Calculated properties

cobalt metal in Fm-3m, #225
functional: GGA-PBEsol
total magnetic moment per atom: 1.63 μB/atom
experiment: saturation moment per atom 1.7 μB (fcc, bulk phase value)

Cd2BiPSe6 in Cmc21, #36
functional: B3LYP
calculated minimum direct band gap: 1.900 eV

VCo3 in Pm-3m, +0.8% biaxial strain in the (001) plane
functional: r²SCAN
ρ_calc: 8.918 g/cc
mean NN distance: 2.460 Å
shortest V–neighbor distance in the first coordination shell: 2.460 Å
maximum distance from V to its first-shell neighbors: 2.478 Å
ε⊥ (normal to the (001) plane): -0.718 %

La2CoPtC in P4/mmm, on the lattice of La2CoAuC
functional: MACE-MPA-0 (machine-learned potential)
elastic constant C44: 7.72 GPa
VRH Poisson's ratio: 0.364
speed of sound (longitudinal, polycrystalline): 3.692 km s⁻¹
polycrystalline transverse sound velocity: 1.706 km s⁻¹
Debye temperature (elastic): 207.9 K